DFT results

β-Ga2O3, Se_O, threefold-coordinated O site with two octahedral Ga neighbors, neutral charge state by r2SCAN -> nearest-neighbor Se–Ga distance 2.28 Å, Se–Ga stretching force constant for the nearest Ga atom 11.0 eV/Å², interatomic distance r(Se–Ga) to the 2nd through 3rd closest Ga atoms 2.36 Å, k_stretch(Se–Ga) for the 2nd–3rd closest Ga atoms to Se 8.1 eV/Å²